DFT results

With PBEsol+D3(BJ), we obtain for Cd4 Mg1 S4 Se1 (space group I-4) a volume of 24.6 A^3/atom.
With vdW-DF-cx, we obtain for As4 Cd2 Si1 Sn1 (space group I-42m) (+3.6% uniaxial strain along [100], other dimensions held) a near-Fermi-level density of states (DOS, window half-width ≈ 0.2 eV) of 0.137 states/eV per atom.